Calculated properties

Task: estimate the r²SCAN result for Mg2IrSi (space group P63/mmc).
Answer: modulus of rigidity 77 GPa and Young's modulus of elasticity 190 GPa

Q: What does r²SCAN give for Sc2W2C3N (space group R-3m)?
A: The cell volume per atom is 10.9 Å3/atom.

Task: estimate the PBEsol result for HfTa2C3 (space group Immm).
Answer: cell volume per atom 11.3 Å3/atom

Q: What does r²SCAN give for Pt2GeAsS2 (space group P21)?
A: The theoretical density is 9.51 g/cm³, the cohesive energy is 4.54 eV/atom and the density of states at the Fermi energy is 0.37 per eV per atom.

Q: What does r²SCAN give for Mo4GaSi7 (space group Pm)?
A: The magnetization M is 0.00 μ_B/atom.

Q: What does r²SCAN give for the (001) surface plane of WSi (space group P4/nmm)?
A: The specific surface energy is 2.51 J/m².

Q: What does r2SCAN, against HSE06's band edges give for interstitial H in chalcopyrite CuGaTe2 (space group I-42d)?
A: The defect donor level below the conduction band edge is 0.75 eV, the acceptor energy level EA measured from the top of the valence band is 0.57 eV, the deepest defect level measured from the nearest band edge is 0.57 eV and the H⁺ interstitial formation energy at the valence band edge is 1.53 eV.

Task: estimate the r²SCAN result for the (001) surface plane of La2Ta2C3 (space group C2/m).
Answer: electron work function 2.60 eV

Q: What does r²SCAN give for the (0001) surface plane of lonsdaleite Ge?
A: The electron work function is 4.81 eV.
Measurements on Ge (diamond, Fd-3m) find a work function of 5 eV.

Q: What does r2SCAN+rVV10 give for a neutral vacant Ag site (VAg) in AgHg2InS4 (space group Cm)?
A: The change in net magnetic moment per vacancy is 0.00 μ_B.

Q: What does r2SCAN+rVV10 give for Sc2SbTe (space group P63/mmc)?
A: The cell volume per atom is 25.2 Å3/atom.

Task: estimate the r2SCAN, averaged at 300 K, over all directions result for Ga(NH2)F2 (space group Cc).
Answer: ⟨mh*⟩ 2.53 m0

Q: What does r²SCAN give for the (011) surface of UTaC2 (space group Pnma)?
A: The specific surface energy is 2.49 J/m².

Task: estimate the HSE06 result for ordered CsBa0.5Sr0.5H3 (space group P21/c).
Answer: computed Eg 3.49 eV

Q: What does HSE06 give for BaBi2O4 (space group C2/m)?
A: The computed direct band gap is 3.74 eV and the computed energy gap including spin-orbit interaction is 3.57 eV.

Task: estimate the r2SCAN+U result for ordered Ba0.25Sr2.75Fe2O6 (space group C2/m).
Answer: theoretical density 5.20 g/cm³ and E_hull (compound itself excluded from the hull) 12 meV/atom

Task: estimate the r²SCAN result for the (10-1) surface plane of Al2SiO5 (space group C2/c).
Answer: ionization energy 7.28 eV

Q: What does r²SCAN give for Cd16PdTe16 (space group I-43m)?
A: The cell volume per atom is 34.3 Å3/atom.

Task: estimate the r²SCAN result for Mn2FePt5 (space group P4/mmm).
Answer: formation energy from the elements -0.52 eV/atom

Task: estimate the r2SCAN+U result for LiNiVO4 (space group Imma).
Answer: formation energy from the elements -2.13 eV/atom

Task: estimate the r2SCAN+rVV10 result for Ba2AgBr3 (space group P21/m).
Answer: cell volume per atom 34.1 Å3/atom

Task: estimate the PBEsol result for Fe3C-type Pd3Si.
Answer: theoretical density 10.16 g/cm³, E_hull (compound itself excluded from the hull) -40 meV/atom and density of states at the Fermi energy 0.20 per eV per atom
Experiment gives it a density of 10.12 g/cm³ (cementite (D011), calculated from X-ray cell).

Q: What does r²SCAN give for Y3Si2N (space group P4/mbm)?
A: The cell volume per atom is 19.8 Å3/atom.

Task: estimate the r²SCAN result for the (011) surface plane of NaFePt2 (space group Pnma).
Answer: electron work function 2.99 eV

Q: What does r2SCAN+D4 give for PtAu2Se4 (space group P2/m)?
A: The magnetization M is 0.00 μ_B/atom.

Task: estimate the r²SCAN result for N-Nb2O5.
Answer: theoretical density 4.46 g/cm³, E_hull (compound itself excluded from the hull) -71 meV/atom and cohesive energy 6.75 eV/atom
Measurements on Nb2O5 (phase not stated) find a density of 4.47 g/cm³ (theoretical (fully dense)) and a cohesive energy of 6.85 eV per atom (atomization enthalpy at 298 K, from measured heats, thermochemical cycle).

Task: estimate the r2SCAN+rVV10 result for CdBeS2 (space group Pna21).
Answer: cell volume per atom 18.9 Å3/atom

Task: estimate the HSE06 result for LiCa9PbCuNi4Si8O32 (space group P1).
Answer: computed Eg 1.25 eV

Q: What does r2SCAN+rVV10 give for Ca3Y3ScAl6Sn3O24 (space group R-3c)?
A: The theoretical density is 4.68 g/cm³, the E_hull (compound itself excluded from the hull) is 4 meV/atom and the cohesive energy is 6.37 eV/atom.

Task: estimate the r²SCAN result for SrHf7O15 (space group P-1).
Answer: theoretical density 9.47 g/cm³, E_hull (compound itself excluded from the hull) 73 meV/atom and cohesive energy 7.56 eV/atom

Q: What does PBEsol give for the (001) surface plane of Lu2Sc3O7 (space group C2/m)?
A: The specific surface energy is 1.41 J/m².

Q: What does r²SCAN give for Sc3Hf2In3 (space group P63/mcm)?
A: The theoretical density is 7.43 g/cm³, the E_hull (compound itself excluded from the hull) is 81 meV/atom, the cohesive energy is 4.34 eV/atom and the density of states at the Fermi energy is 0.95 per eV per atom.